At the RPBE//rev-vdW-DF2 level, Ti(CH3)2(a) → Ti(CH2)(CH3)(a) + H(a) on TiN(100)-N/Ti (remark: this method puts whole depositions too far uphill) shows a reaction energy (each species adsorbed separately) of 0.97 eV.

According to rev-vdW-DF2, the surface reaction MoBr4_ads → MoBr3_ads + Br_ads on Mo(110) with 8.0 × 10¹⁴ cm⁻² of preadsorbed N (lateral cell area: 1.12 nm²) (remark: this method puts whole depositions too far uphill; the layer rearranges into a higher form than its reference, and a lower one may exist; an adsorbed state may be short-lived; it may split as it lands) has a reaction energy (each species adsorbed separately) of -0.25 eV.

According to optB88-vdW//r2SCAN+rVV10, the reaction [C4H10O3P]* + Ru(tmm)(CO)3 → [C4H10O3P]Ru(tmm)(CO)2* + CO (Ru(tmm)(CO)3 = tricarbonyl(trimethylenemethane)ruthenium) at a full inhibitor layer of butylphosphonic acid (bound by BuPO3H2 + OH* → PC4H10O3* + H2O; 0.7 per nm²) on methylated a-SiO2 representing SiOCH, with surface densities of 2.8 nm⁻² for Si-CH3 and 1.4 nm⁻² for OH (slab cell with a surface area of 1.45 nm²) (remark: not checked against measurements; one patch of a glass that a learned potential made; the slab may have a lower form) has a reaction energy (from the separated reactants to the adsorbed products) of 0.82 eV and a reaction energy (from the separated reactants to the separated products) of 0.95 eV.

According to rev-vdW-DF2//r2SCAN+rVV10, the reaction RuO4 → RuO3* + O* at a full inhibitor layer of hexafluoroacetylacetone (enol) (bound by Hhfac → C5HO2F6* + ½ H2; 2.5 per nm²), less one molecule per cell, on bare Ru(0001) surface (slab cell with a surface area of 1.57 nm²) (remark: not checked against measurements; the inhibitors move aside, over an unknown barrier) has a reaction energy (from the separated reactants to the adsorbed products) of -4.40 eV.

According to RPBE//r2SCAN+rVV10, the reaction AlCl2* → AlCl* + Cl* (decomposition of an adsorbed fragment; the group's Cl moves to a surface Si atom that is two bonds from its site, and its Al atom bonds to a surface Si atom that is three or more bonds from its site) at the two atoms of one dimer (Si-AlCl2 and Si-Cl) on clean Si(001)-(2×1) apart from the reaction site (lateral cell area of 2.36 nm²) (remark: not checked against measurements; the initial surface has a lower form; the surface rearranged as it relaxed) has a reaction energy of 0.08 eV and a reaction energy (to the product, at the best site found) of -0.57 eV.

According to RPBE//rev-vdW-DF2, the reaction POF3* → PF3* + O* on Rh(111) (remark: not checked against measurements) has a reaction energy (each species adsorbed separately) of -0.86 eV.

According to r2SCAN+rVV10//rev-vdW-DF2, SiF2N(CH3)2(a) → N(CH3)2(a) + SiF2(a) at the Si-terminated CoSi2(111) surface (remark: not checked against measurements) has a reaction energy (each species adsorbed separately) of 0.53 eV.

According to rev-vdW-DF2, the step from cyclo[C(CHC)CHCHCHCH]* and O* (initial state) to cyclo[C(CHC)CCHCHCH]* and OH* (final state) on the Ir(111) facet (remark: not checked against measurements) has a reaction energy (each species adsorbed separately) of 0.78 eV.

At the rev-vdW-DF2//r2SCAN+rVV10 level, the etch step (*N)2SiF2 + HF(g) + H2O(g) → (*N)SiF3 + *NH + H2O(g) (HF breaking the Si-N back bond, with H2O as the proton's relay; once the site has reacted with 1 HF) on amorphous Si3N4 with 4.3 NH2 and 4.3 NH per nm² (at the Si that starts bonded to F at 1.59, F at 1.61, N at 1.73 and N at 1.75 Å, whose 1.73 Å bond breaks, 1.16 nm² cell) (remark: not checked against measurements; its edge-sharing tetrahedra may be unusually reactive; one patch of a glass that a learned potential made; one site of one small amorphous model; the surface is metastable, as it has a lower form) shows a reaction energy (from the separated reactants to the separated products) of -0.05 eV and a reaction energy (from the separated reactants to the adsorbed products, before desorption) of -0.58 eV.